DFT results

Within ωB97X-D3(BJ), the gas-phase formation of SiHCl2I and AlHI2 from SiH2Cl2 and AlI3 via ligand exchange is found to have a reaction entropy change ΔS at 298 K and a pressure of 1 bar of 16.1 J/(mol K) and a change in zero-point energy on reaction of -3.9 kJ mol⁻¹.
the gas-phase addition MoO2Br2 + Si2H6 → Mo(SiH3O)2Br2 was studied in ωB97X-D3(BJ), where its reaction entropy change ΔS at 298 K and a pressure of 1 bar equals -137.3 J/(mol K) and its change in zero-point energy on reaction equals 9.4 kJ mol⁻¹.
Within ωB97X-D3(BJ), the gas-phase ligand exchange WO2Cl2 + Zn(C2H5)2 → WO2(C2H5)Cl + Zn(C2H5)Cl is found to have a reaction entropy change ΔS at 298 K and a pressure of 1 bar of 5.1 J/(mol K) and a change in zero-point energy on reaction of 1.0 kJ mol⁻¹.
Within ωB97X-D3(BJ), the gas-phase ligand exchange Ru(acac)2(CO)2 + SiH2Cl2 → Ru(acac)Cl(CO)2 + SiH2ClOC(CH3)(CHC(CH3)(O)) (acac: acetylacetonate) is found to have a reaction entropy change ΔS at 298 K and a pressure of 1 bar of 38.0 J/(mol K) and a change in zero-point energy on reaction of -0.3 kJ mol⁻¹.
the gas-phase silylation Al(CH3CH(CH3)O)(CH3)2 + SiH4 → Al(SiH3)(CH3)2 + CH3CH(CH3)OH was studied in ωB97X-D3(BJ), where its reaction entropy change ΔS at 298 K and a pressure of 1 bar equals 38.1 J/(mol K) and its change in zero-point energy on reaction equals 5.6 kJ mol⁻¹.
Within ωB97X-D3(BJ), the gas-phase reaction SiCl(CH3)3 + cyclo[NHSiH2NHSiH2] → Si(CH3)3(NHSiH2NHSiH2Cl) (second reactant: a molecular model of a silazane ring of two Si; surface modeled: silicon nitride) (remark: a structure keeps a stray imaginary mode) is found to have a reaction entropy change ΔS at 298 K and a pressure of 1 bar of -146.7 J/(mol K) and a change in zero-point energy on reaction of 5.9 kJ mol⁻¹.
Within ωB97X-D3(BJ), the gas-phase reaction Ru(C2H5)Cp(CO)2 + SiH(OSiH3)3 → Ru(Si(OSiH3)3)Cp(CO)2 + C2H6 (second reactant: a molecular model of a hydride; surface modeled: silica) is found to have a reaction entropy change ΔS at 298 K and a pressure of 1 bar of -34.7 J/(mol K) and a change in zero-point energy on reaction of 3.6 kJ mol⁻¹.
the gas-phase protolysis WH2Cp2 + CH3OH → WH(CH3O)Cp2 + H2 was studied in ωB97X-D3(BJ), where its reaction entropy change ΔS at 298 K and a pressure of 1 bar equals -49.1 J/(mol K) and its change in zero-point energy on reaction equals -18.6 kJ mol⁻¹.
Within ωB97X-D3(BJ), the gas-phase reaction Hf(CH3O)(MeCp)2(CH3) + C6H5OH → Hf(OC6H5)(CH3O)(MeCp)(CH3) + MeCpH (second reactant: a molecular model of a phenolic hydroxyl; surface modeled: an oxidised carbon mask, or a resist; MeCpH: 1-methylcyclopentadiene) is found to have a reaction entropy change ΔS at 298 K and a pressure of 1 bar of 35.1 J/(mol K) and a change in zero-point energy on reaction of -8.4 kJ mol⁻¹.
Within ωB97X-D3(BJ), the gas-phase formation of Ir(NH2NH)F5 and HF from IrF6 and N2H4 by protonolysis (remark: spin-contaminated) is found to have a reaction entropy change ΔS at 298 K and a pressure of 1 bar of 0.2 J/(mol K) and a change in zero-point energy on reaction of -9.9 kJ mol⁻¹.
Within ωB97X-D3(BJ), the gas-phase oxidative addition Ru(C2H5)Cp(CO) + SiH4 → RuH(C2H5)(SiH3)Cp(CO) (remark: the bond is only partly broken in the product) is found to have a reaction entropy change ΔS at 298 K and a pressure of 1 bar of -147.3 J/(mol K) and a change in zero-point energy on reaction of 14.7 kJ mol⁻¹.
Within ωB97X-D3(BJ), the gas-phase silylation GeCl4 + Si2H6 → GeCl3SiH3 + SiH3Cl is found to have a reaction entropy change ΔS at 298 K and a pressure of 1 bar of 17.2 J/(mol K) and a change in zero-point energy on reaction of 2.5 kJ mol⁻¹.
Within ωB97X-D3(BJ), the gas-phase reaction Si(CH3)3(OCH3) + Si(OH)(NH2)3 → Si(CH3)3(OSi(NH2)3) + CH3OH (second reactant: a molecular model of a silanol on nitride; surface modeled: silicon nitride) is found to have a reaction entropy change ΔS at 298 K and a pressure of 1 bar of -18.9 J/(mol K) and a change in zero-point energy on reaction of 0.9 kJ mol⁻¹.
Within ωB97X-D3(BJ) (ωB97X-V for some structures), the gas-phase silylation Mo(CH2CHCH2)Cp(CO)2 + SiH4 → Mo(CH2CHCH2)(SiH3)(CO)2 + CpH is found to have a reaction entropy change ΔS at 298 K and a pressure of 1 bar of 55.0 J/(mol K) and a change in zero-point energy on reaction of -0.9 kJ mol⁻¹.
the gas-phase insertion CoCl2 + SiH2 → Co(SiH2Cl)Cl was studied in ωB97X-D3(BJ) (remark: the bond is only partly broken in the product), where its reaction entropy change ΔS at 298 K and a pressure of 1 bar equals -131.5 J/(mol K) and its change in zero-point energy on reaction equals 14.3 kJ mol⁻¹.
Within ωB97X-D3(BJ), the gas-phase reaction between HfCl4 and SiF2 yielding the insertion product Hf(SiClF2)Cl3 (remark: the bond is only partly broken in the product) is found to have a reaction entropy change ΔS at 298 K and a pressure of 1 bar of -151.3 J/(mol K) and a change in zero-point energy on reaction of 6.2 kJ mol⁻¹.